First-principles data

* hydrogen interstitial close to the amorphous Al<sub>2</sub>O<sub>3</sub>/amorphous InGa<sub>3</sub>Zn<sub>2</sub>O<sub>8</sub> interface, amorphous InGa<sub>3</sub>Zn<sub>2</sub>O<sub>8</sub> layer, 1.5 Å away from interface 2, bonded to 1 oxygen when the charge is +1, and to 1 aluminum and 1 zinc when it is -1: HSE06 (remark: one site in one model; shallow levels aren't counted) lowest-formation-energy charge state across the whole amorphous InGa<sub>3</sub>Zn<sub>2</sub>O<sub>8</sub> band gap 1 e
* cubic boron phosphide, Si<sub>P</sub>, charge -1, defect conc. 1E20 cm-3, w/o free-carrier scattering: r2SCAN + T-matrix and Boltzmann transport (remark: this method missed its lab check on dopants that give free carriers; the change in the bonds probably reaches beyond the atoms calculated) reduction in lattice thermal conductivity at room temperature 5.9 %, increase in thermal resistivity at room temperature 0.13 m K/kW
* CH<sub>3</sub>CHO adsorbed on the Al/Co-terminated CoAl(110) surface: detailed balance with unit sticking on rev-vdW-DF2 (remark: this method missed its lab check on binding energies) log10 k<sub>des</sub> (s⁻¹) at 200 °C 2.1, log10 k<sub>des</sub> (s⁻¹) at 300 °C 4.9, log10 k<sub>des</sub> (s⁻¹) at 400 °C 6.8
* F⁻ + Ta(CF<sub>3</sub>)F<sub>3</sub>⁺ (rearranged) ion-pair channel of gas-phase Ta(CF<sub>3</sub>)F<sub>4</sub> under electron impact: B2GP-PLYP-D3(BJ)//ωB97X-D3(BJ) (remark: not checked against measurements) thermochemical threshold E<sub>th</sub>(0 K) 9.23 eV
* non-crystalline Ta<sub>2</sub>O<sub>5</sub> with 4.7 surface OH groups per square nanometer, reaction O-H* + HfCl4 → O-HfCl3* + HCl at a full inhibitor layer of trimethoxy(propyl)silane (bound by Si(nPr)(OMe)3 + H* → SiC5H13O2* + CH4O; 1.6 per nm²), 1.27 nm² surface unit cell: ωB97M-V//r2SCAN+rVV10 (remark: not checked against measurements; one patch of a glass that a learned potential made; the slab has a lower form) apparent activation energy relative to the separated reactants -0.77 eV, activation barrier relative to the adsorbed state 0.72 eV, increase in TS energy caused by the inhibitor, relative to the uninhibited surface, each at its best site 0.60 eV, reaction energy from the separated reactants to the adsorbed products -1.21 eV, E(separated products) − E(separated reactants) -0.89 eV
* deprotonation of [As(H<sub>2</sub>PO<sub>4</sub>)(OH)<sub>2</sub>] to [As(HPO<sub>4</sub>)(OH)<sub>2</sub>]⁻ and H⁺ in aqueous solution, ligand, in any protonation state: phosphate: PBE0-D3(BJ)/SMD//B3LYP-D4 with no outer waters and a literature proton hydration energy (remark: the same calculation in ωB97M-V/SMD missed its lab check; the method's mean absolute error on like measurements is 4.1 log units) ionisation constant pKa at 25 °C 2.8
* Ag substituting for Pd in freestanding pentagonal-structured monolayer PdSe<sub>2</sub>: rev-vdW-DF2 (remark: a lower bound, as the guest's own compounds aren't counted; not checked against measurements) E<sub>form</sub> of the neutral defect, Se-rich, Ag reference: fcc bulk 0.77 eV, E<sub>form</sub> of the neutral defect, Pd-rich, Ag reference: fcc bulk 1.15 eV
* layer of Cl* adatoms on Si-terminated HfSi(210) (axis convention b < c < a), 1.07 nm² surface supercell: RPBE//rev-vdW-DF2 (remark: not checked against measurements; the surface itself rearranges) mean formation energy per adsorbate at 9.4 per nm², against Cl<sub>2</sub>(g) -1.52 eV
* copper (Cu) (space group Fm-3m), under uniaxial tension along [210], all other stress components relaxed: r²SCAN length of the most stretched Cu–Cu bond at 8.8% tensile strain 2.741 Å, length of the most stretched Cu–Cu bond at 10% tensile strain 2.779 Å
* amorphous Ga2O3, Ga atom (neighbours O at 1.94, 1.94, 1.98, 1.99, 2.02 and 2.11 Å; nearest metal Ga at 2.77 Å; 2.63 Å from the defect) at interstitial H (charge 0; as a hydroxyl; nearest metals Ga at 2.1 Å, Ga at 2.5 Å, Ga at 2.6 Å, Ga at 3.0 Å and Ga at 3.0 Å): LAK on r2SCAN geometries (remark: a learned potential made the glass; it may ionize in a larger cell; this form is never the stable one in HSE06) s-projected atomic spin population (PAW sphere) 0.004 electrons, n<sub>p</sub>↑ − n<sub>p</sub>↓ within the atomic PAW sphere 0.002 electrons, d contribution to the atomic spin moment inside the PAW sphere 0.001 electrons
* wurtzite-type AlN with beryllium substituted on 12.5% and silicon on 12.5% of the cation sites, single-domain, fully relaxed Al<sub>36</sub>Be<sub>6</sub>Si<sub>6</sub>N<sub>48</sub> supercell, one special quasi-random structure: r²SCAN (remark: not checked against measurements) piezoelectric stress coefficient e<sub>33</sub> 1.18 C/m², piezoelectric stress coefficient e<sub>31</sub> -0.48 C/m², piezoelectric stress coefficient e<sub>15</sub> -0.23 C/m², clamped-film piezoelectric coefficient e<sub>31</sub>,f -0.80 C/m²
* gas-phase dissociation Ir(MeCp)⁻ → Ir + MeCp⁻: ωB97M-V//ωB97X-D3(BJ) (remark: not checked against measurements; includes a large, rough spin-orbit shift) ΔE of dissociation at 0 K 2.30 eV